Computed values

* β-nickel monoaluminide, Zn_Al, 1 in 16: PET-OMAD-S (machine-learned potential) substitution energy 0.69 eV